DFT (r2SCAN) run on YRu3Si7 (space group R-3c) finished: atomic volume = 15 Å3/atom
r2SCAN+U+rVV10 shifted to the HSE06 gap run on TlFeScCl6 (space group C2) finished: index of refraction at 20° to the a-axis for a wavelength of 589 nm = 1.90, refractive index along the b axis at 589 nm = 1.90, refractive index (589 nm, 20° from c) = 1.92
DFT (r2SCAN) run on monoclinic Pd5Au4 (space group C2/m) finished: shear elastic modulus = 32.9 GPa, Young modulus = 92.8 GPa, Poisson's ratio (μ) = 0.41, calculated density = 15.2 g/cm^3, bulk modulus B = 170 GPa, universal anisotropy = 6.2
DFT (r2SCAN) run on tetragonal Zr5Si2Bi (space group I4/mcm) finished: calculated band gap in the presence of spin-orbit coupling = 0.00 eV
r2SCAN shifted to the HSE06 gap run on Fr2RuO2F4 (space group C2/m) finished: refractive index (589 nm, 39° from c) = 1.66, refractive index along the b axis at 589 nm = 1.68, index of refraction at 39° to the a-axis for a wavelength of 589 nm = 2.23
r2SCAN+rVV10 shifted to the HSE06 gap run on monoclinic Ag2SbBr5 (space group Cm) finished: static refractive index n(0) = 2.10, ε∞ = 4.41, RI at 589 nm = 2.20, static electronic birefringence = 0.123, birefringence (λ = 589 nm) = 0.153, Abbe value = 14
DFT (r2SCAN) run on monoclinic TaV6Mo2 (space group C2/m) finished: nearest-neighbour bond length d(V–Mo) = 2.58 Å, dNN(V–V) = 2.59 Å, nearest-neighbour bond length d(Ta–V) = 2.72 Å
DFT (r2SCAN) run on Rh5Ga2P (space group Pbam) finished: interband ε2 at 0.5 eV = 67, interband ε2 at 0.75 eV = 45, interband ε2 at 1 eV = 39, interband ε2 at 1.25 eV = 34, interband ε2 at 1.5 eV = 30, interband ε2 at 2 eV = 26
r2SCAN+U run on orthorhombic Mn2O3F (space group Amm2) finished: formation energy from the elements = -2.1 eV atom⁻¹
DFT (r2SCAN) run on V4W3Rh (space group Pmmm) finished: volume-normalized absorption cross section of a small nanosphere in water (400–700 nm) = 11 μm²/μm³, volume-normalized absorption cross section of a small nanosphere in water (700–1350 nm) = 3.1 μm²/μm³
r2SCAN+rVV10 run on orthorhombic RbNaVTe3 (space group Cmcm) finished: magnitude of the Na quadrupole coupling constant = 1.17 MHz, maximum sodium nuclear quadrupole resonance (NQR) frequency = 0.603 MHz, Vzz at the V nucleus = 7.42 ×10²¹ V/m², V-site field-gradient asymmetry parameter = 0.04, magnitude of the V quadrupole coupling constant = 9.33 MHz, maximum vanadium nuclear quadrupole resonance (NQR) frequency = 2.00 MHz
DFT (r2SCAN) run on Au2GeSb (space group Pmmn) finished: CIELAB lightness L* = 89, a* = -1, CIELAB b* (+ yellow, − blue) = 5, chroma (C*ab) = 5